First-principles data

MgTaV2O6 (space group P1), gap: HSE06, wavelength: 633, thickness: 200
functional: r²SCAN+U with independent particles and HSE06's gap
spread in the absorption edge across light polarizations: 0.26 eV
absorption coefficient at 633 nm: 21.06 per μm
theoretical maximum solar cell efficiency for a film 200 nm thick: 23.7 %
ion-clamped dielectric constant within the independent-particle approximation (IPA): 6.03